DFT results

Crystal, Symmetry, Case, Method, Remark, Result
tetragonal Zr₂WGe₂, P4/mbm, "Hf_Zr, 1 in 12", PET-OMAD-S (machine-learned potential), -, energy of substitution 0.19 eV
cubic PdNi₄In, F4̄3m, -, r²SCAN+rVV10, -, D(E) averaged from about 0.4 eV below to about 0.4 eV above EF 1.033 states/eV per atom
rhombohedral Mg₄Ag₃, R3̄, "V_Ag[0], 28-atom cell, Ag-rich", vdW-DF-cx, doubtful: it includes the strain energy of another functional's geometry, defect formation energy 0.97 eV
tetragonal TiAu₄(101), I4/m, 13.5 Å film, SOGGA, -, D(E) averaged from about 0.2 eV below to about 0.2 eV above EF 0.536 states/eV per atom
tetragonal Ag₂GaBO₄, I4̄, -, DFT-r2SCAN, -, volume 11.3 Å^3/atom
orthorhombic Nb₃V₃Fe₂, Fmmm, -, DFT-HSE06, -, calculated VBM–CBM gap 0.00 eV
rhombohedral ordered Mg₀.₄Cd₀.₆S₀.₂Se₀.₈(112̄0), R3m, 6.3 Å film, DFT-HSE06, -, E_surf 0.41 J/m2
TlHCl2, P21/m, -, r²SCAN+rVV10, -, a 4.743 Å; unit cell dimension b 4.500 Å; crystallographic density Dx 4.644 g/cc; average nearest-neighbour interatomic distance 1.942 Å; conventional unit-cell parameter β 98.30 deg
orthorhombic NiHfAs₂(001), Pnma, 13.0 Å film, DFT-PBEsol, -, E_surf 1.56 J/m2
orthorhombic SrCaMgP₂, Cmc2₁, -, DFT-PBEsol, -, volume 24.2 Å^3/atom
monoclinic Ca₂AgGa₅, P2₁/m, -, DFT-PBEsol, -, D(E) averaged from about 0.4 eV below to about 0.4 eV above EF 0.311 states/eV per atom
monoclinic SnTaNbO₆, Cm, "V_O[0] (site 4 of 6), 27-atom cell", DFT-HSE06, -, mean outward NN displacement Δr around the defect 0.374 Å; greatest distance moved by any host atom 0.622 Å
tetragonal Y₂ZrInO, P4/mmm, "V_Zr[0], 30-atom cell", DFT-PBEsol, -, D(E) averaged from about 0.4 eV below to about 0.4 eV above EF 0.660 states/eV per atom
Ga3Al2N2As3, R3m, "(11-20) surface, 7.3 Å film", DFT-HSE06, doubtful: it includes the strain energy of another functional's geometry, E_surf 0.09 J/m2
cubic MgZrCo₂(110), Fm3̄m, 6.5 Å film, DFT-HSE06, doubtful: it includes the strain energy of another functional's geometry, E_surf 2.32 J/m2
triclinic SrAu₃Sn₂, P1̄, "V_Au[0] (12-fold site), 24-atom cell, from the pure elements", DFT-r2SCAN, -, defect formation energy 0.26 eV
orthorhombic La₄RuIr(100), Cmmm, 9.4 Å film, HISS+SOC, -, E_vac − EF 2.56 eV
orthorhombic Pd₃Ag₁₃, Amm2, "Zn_Pd (next to 11 Ag and 1 Pd), 1 in 6", PET-OMAD-S (machine-learned potential), -, energy of substitution -0.13 eV
monoclinic Hf₄NO(001), P2₁/c, 14.0 Å film, SevenNet-0 (machine-learned potential), -, E_surf 1.78 J/m2
rhombohedral LaPdAuAg(112̄0), R3m, 6.9 Å film, PET-OMat-S (machine-learned potential), -, E_surf 0.84 J/m2
ScBiO3, P21/c, "(001) surface, 11.3 Å film", DFT-r2SCAN, -, VBM depth below vacuum 5.66 eV
trigonal Y₂ZrRh₃, P3̄m1, -, DFT-r2SCAN, -, D(E) averaged from about 0.4 eV below to about 0.4 eV above EF 0.581 states/eV per atom
ScAg4, I4/m, "(110) surface, 4.6 Å film", HSE03, doubtful: it includes the strain energy of another functional's geometry, E_surf 1.07 J/m2
Mo2Ru5, R-3m, -, optB88-vdW, -, D(E) averaged from about 0.2 eV below to about 0.2 eV above EF 1.173 states/eV per atom
LaInOSe2, Aem2, "neutral La vacancy, 30-atom cell", DFT-r2SCAN, -, total spin magnetic moment of the cell 0.931 Bohr magnetons; maximum spin magnetic moment on a single atom 0.122 Bohr magnetons
monoclinic ordered Hg₀.₂₅Zn₀.₅Cd₀.₂₅S, Pm, -, vdW-DF3-opt1, -, calculated VBM–CBM gap 0.64 eV
hexagonal Zn₄Al₃(0001), P6₃/m, 11.5 Å film, DFT-HSE06, -, calculated VBM–CBM gap 0.00 eV
triclinic BaCoP₂O₇, P1̄, -, DFT-HSE06, doubtful: two programs disagree under PBEsol, calculated gap between the highest occupied and lowest unoccupied levels 4.910 eV
Pt2CuAl, I4/mmm, "neutral Pt-on-Cu antisite, 32-atom cell, from the pure elements", r²SCAN+SOC, doubtful: it includes the strain energy of another functional's geometry, defect formation energy 0.78 eV
tetragonal Ba₃SiO₅, I4/mcm, "Au_Si, 1 in 4", DFT-PBEsol, -, calculated width of the largest electronic gap close to EF 1.708 eV; calculated gap between the highest occupied and lowest unoccupied levels 0.000 eV
rhombohedral Y₃Mn₃S₈, R3̄m, "V_Y[0], 28-atom cell", PBEsol+DMFT, not the ground state, largest long-lived d-shell local moment in the paramagnetic state 4.392 Bohr magnetons; highest instantaneous on-site magnetic moment of the d electrons 4.456 Bohr magnetons
tetragonal CuZnCr₄S₈, I4̄m2, "S_Cr[0], 28-atom cell", DFT-PBEsol, -, mean outward NN displacement Δr around the defect 0.014 Å; greatest distance moved by any host atom 0.045 Å